Within HSE06, RuNb11 [#71] is found to have a DOS within ~0.4 eV of EF of 0.888 states/eV per atom.